1. orthorhombic Ag4Cd2SiGeS4Se4 (Amm2): DFT (r2SCAN) alloy formation enthalpy from the Fmm2 parent compounds Ag2CdSiS2Se2 and Ag2CdGeS2Se2 0.673 meV per atom